Computed values

Sc2RhAl (P4/mmm); r2SCAN; permittivity at 633 nm (ε1) 2.0; permittivity at 633 nm (ε2) 21